First-principles data

Compound & Space group & Functional & Result \\
\hline
AgTaP$_2$O$_6$(P$_2$O$_7$) & P2$_1$2$_1$2$_1$, #19 & DFT-r2SCAN & strongest Raman line 1336 cm-1; strongest Raman line percent of area 40; strongest Raman line efficiency 370 ×10⁻⁹ per cm per sr; total Raman efficiency 940 ×10⁻⁹ per cm per sr; mean electronic permittivity 3.02 \\
gamma-P$_3$N$_5$ & - & DFT-r2SCAN & strongest Raman line 250 cm-1; strongest Raman line percent of area 28; strongest Raman line efficiency 190 ×10⁻⁹ per cm per sr; total Raman efficiency 700 ×10⁻⁹ per cm per sr; mean electronic permittivity 4.83 \\
KSn$_4$(PO$_4$)$_3$ & R3c, #161 & DFT-r2SCAN & strongest Raman line 124 cm-1; strongest Raman line percent of area 18; strongest Raman line efficiency 110 ×10⁻⁹ per cm per sr; total Raman efficiency 620 ×10⁻⁹ per cm per sr; mean electronic permittivity 3.28 \\
Sr6CdHf(BO3)6 & R-3 & DFT-r2SCAN & strongest Raman line 285 cm-1; strongest Raman line percent of area 19; strongest Raman line efficiency 24 ×10⁻⁹ per cm per sr; total Raman efficiency 130 ×10⁻⁹ per cm per sr; mean electronic permittivity 3.12 \\
CrN & P-6m2, #187 & DFT-r2SCAN & strongest Raman line 549 cm-1 \\
Rb$_2$CaH$_4$ & I4/mmm, #139 & DFT-r2SCAN & strongest Raman line 961 cm-1; strongest Raman line percent of area 67; strongest Raman line efficiency 24 ×10⁻⁹ per cm per sr; total Raman efficiency 36 ×10⁻⁹ per cm per sr; mean electronic permittivity 2.79 \\
Ca$_4$As$_2$S & I-42d, #122 & DFT-r2SCAN & strongest Raman line 232 cm-1; strongest Raman line percent of area 39; strongest Raman line efficiency 810 ×10⁻⁹ per cm per sr; total Raman efficiency 2100 ×10⁻⁹ per cm per sr; mean electronic permittivity 7.20 \\
SrBe$_3$O$_4$ & P-62c, #190 & DFT-r2SCAN & strongest Raman line 820 cm-1; strongest Raman line percent of area 24; strongest Raman line efficiency 9.5 ×10⁻⁹ per cm per sr; total Raman efficiency 40 ×10⁻⁹ per cm per sr; mean electronic permittivity 2.98 \\
YAl$_3$N$_4$ & Cm, #8 & DFT-r2SCAN & strongest Raman line 749 cm-1; strongest Raman line percent of area 18; strongest Raman line efficiency 84 ×10⁻⁹ per cm per sr; total Raman efficiency 480 ×10⁻⁹ per cm per sr; mean electronic permittivity 5.02 \\
BaMgO2 & P3121 & DFT-r2SCAN & strongest Raman line 165 cm-1; strongest Raman line percent of area 18; strongest Raman line efficiency 26 ×10⁻⁹ per cm per sr; total Raman efficiency 150 ×10⁻⁹ per cm per sr; mean electronic permittivity 3.40 \\
hexagonal RhB & - & DFT-r2SCAN & strongest Raman line 211 cm-1 \\
c-Na$_3$SbS$_4$ & - & DFT-r2SCAN & strongest Raman line 360 cm-1; strongest Raman line percent of area 62; strongest Raman line efficiency 2400 ×10⁻⁹ per cm per sr; total Raman efficiency 3900 ×10⁻⁹ per cm per sr; mean electronic permittivity 4.36 \\
L21 ScPd$_2$Ga & - & DFT-r2SCAN & strongest Raman line 95 cm-1 \\
Ag$_3$(SeO$_4$)F & P-43m, #215 & DFT-r2SCAN & strongest Raman line 791 cm-1; strongest Raman line percent of area 65; strongest Raman line efficiency 2500 ×10⁻⁹ per cm per sr; total Raman efficiency 3900 ×10⁻⁹ per cm per sr; mean electronic permittivity 3.99 \\
TeOF$_2$ & P2$_1$, #4 & r2SCAN+rVV10 and r2SCAN & strongest Raman line 507 cm-1; strongest Raman line percent of area 16; strongest Raman line efficiency 200 ×10⁻⁹ per cm per sr; total Raman efficiency 1300 ×10⁻⁹ per cm per sr; mean electronic permittivity 3.24 \\
In$_4$Sn$_3$O$_{12}$ & P1, #1 & DFT-r2SCAN & strongest Raman line 294 cm-1; strongest Raman line percent of area 12; strongest Raman line efficiency 28 ×10⁻⁹ per cm per sr; total Raman efficiency 230 ×10⁻⁹ per cm per sr; mean electronic permittivity 4.42 \\
WC-type NbN & - & DFT-r2SCAN & strongest Raman line 520 cm-1 \\
ZrOS & P2$_1$3, #198 & DFT-r2SCAN & strongest Raman line 311 cm-1; strongest Raman line percent of area 27; strongest Raman line efficiency 540 ×10⁻⁹ per cm per sr; total Raman efficiency 2000 ×10⁻⁹ per cm per sr; mean electronic permittivity 7.01 \\
half-Heusler VCoSn & F-43m & DFT-r2SCAN & strongest Raman line 227 cm-1; strongest Raman line percent of area 86; strongest Raman line efficiency 26000 ×10⁻⁹ per cm per sr; total Raman efficiency 31000 ×10⁻⁹ per cm per sr; mean electronic permittivity 27.53 \\
thortveitite-type Lu$_2$Si$_2$O$_7$ & - & DFT-r2SCAN & strongest Raman line 412 cm-1; strongest Raman line percent of area 17; strongest Raman line efficiency 15 ×10⁻⁹ per cm per sr; total Raman efficiency 90 ×10⁻⁹ per cm per sr; mean electronic permittivity 3.10 \\
AsS$_2$ & P2$_1$, #4 & r2SCAN+rVV10 and r2SCAN & strongest Raman line 298 cm-1; strongest Raman line percent of area 10; strongest Raman line efficiency 3600 ×10⁻⁹ per cm per sr; total Raman efficiency 36000 ×10⁻⁹ per cm per sr; mean electronic permittivity 7.41 \\
Li$_2$GeF$_6$ & P321, #150 & DFT-r2SCAN & strongest Raman line 619 cm-1; strongest Raman line percent of area 66; strongest Raman line efficiency 37 ×10⁻⁹ per cm per sr; total Raman efficiency 57 ×10⁻⁹ per cm per sr; mean electronic permittivity 2.04 \\
CdBeSe$_2$ & Pmc2$_1$, #26 & DFT-r2SCAN & strongest Raman line 182 cm-1; strongest Raman line percent of area 28; strongest Raman line efficiency 430 ×10⁻⁹ per cm per sr; total Raman efficiency 1500 ×10⁻⁹ per cm per sr; mean electronic permittivity 6.08 \\
Ca$_5$Sb$_3$F & I4/mcm, #140 & r2SCAN+rVV10 and r2SCAN & strongest Raman line 278 cm-1; strongest Raman line percent of area 36; strongest Raman line efficiency 6100 ×10⁻⁹ per cm per sr; total Raman efficiency 17000 ×10⁻⁹ per cm per sr; mean electronic permittivity 9.35 \\
Hf$_3$ZrO$_8$ & P1, #1 & DFT-r2SCAN & strongest Raman line 373 cm-1; strongest Raman line percent of area 9; strongest Raman line efficiency 55 ×10⁻⁹ per cm per sr; total Raman efficiency 600 ×10⁻⁹ per cm per sr; mean electronic permittivity 4.79 \\
Cs$_5$Nb$_2$S$_4$Br$_9$ & Immm, #71 & r2SCAN+rVV10 and r2SCAN & strongest Raman line 322 cm-1; strongest Raman line percent of area 13; strongest Raman line efficiency 120 ×10⁻⁹ per cm per sr; total Raman efficiency 920 ×10⁻⁹ per cm per sr; mean electronic permittivity 3.44 \\
LiNb$_3$O$_8$ & Cm, #8 & DFT-r2SCAN & strongest Raman line 135 cm-1; strongest Raman line percent of area 18; strongest Raman line efficiency 410 ×10⁻⁹ per cm per sr; total Raman efficiency 2300 ×10⁻⁹ per cm per sr; mean electronic permittivity 4.52 \\
SbO$_2$F & Cc, #9 & DFT-r2SCAN & strongest Raman line 276 cm-1; strongest Raman line percent of area 42; strongest Raman line efficiency 220 ×10⁻⁹ per cm per sr; total Raman efficiency 520 ×10⁻⁹ per cm per sr; mean electronic permittivity 3.59 \\
PrBS$_3$ & Pna2$_1$, #33 & DFT-r2SCAN & strongest Raman line 172 cm-1; strongest Raman line percent of area 10; strongest Raman line efficiency 150 ×10⁻⁹ per cm per sr; total Raman efficiency 1400 ×10⁻⁹ per cm per sr; mean electronic permittivity 6.08 \\
Ca$_4$Nb$_2$O$_9$ & P2$_1$/c, #14 & DFT-r2SCAN & strongest Raman line 95 cm-1; strongest Raman line percent of area 15; strongest Raman line efficiency 170 ×10⁻⁹ per cm per sr; total Raman efficiency 1100 ×10⁻⁹ per cm per sr; mean electronic permittivity 4.22 \\
Pd$_3$P$_2$S$_8$ & P-3m1, #164 & r2SCAN+rVV10 and r2SCAN & strongest Raman line 100 cm-1; strongest Raman line percent of area 35; strongest Raman line efficiency 4200 ×10⁻⁹ per cm per sr; total Raman efficiency 12000 ×10⁻⁹ per cm per sr; mean electronic permittivity 6.45 \\
Lu$_2$Ge$_2$O$_7$ & C2/m, #12 & DFT-r2SCAN & strongest Raman line 819 cm-1; strongest Raman line percent of area 37; strongest Raman line efficiency 100 ×10⁻⁹ per cm per sr; total Raman efficiency 280 ×10⁻⁹ per cm per sr; mean electronic permittivity 3.33 \\